crystal; system; functional; remark; result
CH3CH2I* → CH2CH2I* + H* on Ir(111) precovered with 2.9 PF3/nm²; surface cell area 1.03 nm²; rev-vdW-DF2; not checked against measurements; reaction energy (each species adsorbed separately) 0.08 eV
conversion of Ni(CH3NC(CH3)NCH2) to Ni plus CH3NC(CH3)NCH2 (all adsorbed) on a NiAl(100) slab terminated by Al atoms; -; RPBE//rev-vdW-DF2; this method puts whole depositions too far uphill; reaction energy (each species adsorbed separately) -0.46 eV
the reaction AlH(CH3)2* → AlH(CH3)* + CH3* on Al-terminated RuAl(100) precovered with 2.5 (EtCp) per nm²; 1.61 nm² cell; r2SCAN+rVV10//rev-vdW-DF2; "this method puts whole depositions too far uphill; the layer rearranges into a higher form than its reference, and a lower one may exist; the search may have missed a lower arrangement of the layer"; reaction energy (each species adsorbed separately) 0.61 eV
β-Si3N4(10-10) (NH2: 4.5 nm⁻², NH: 4.5 nm⁻²); "etch step (*N)2SiF2 + HF(g) → (*N)SiF3 + *NH (HF breaking the Si-N back bond, with a neighbouring group of the surface as the proton's relay; once the site has reacted with 1 HF), 1.32 nm² surface cell"; HSE06-D3(BJ)//r2SCAN+rVV10; "not checked against measurements; other bonds change too"; reaction energy (from the separated reactants to the product, at the best site found) -1.17 eV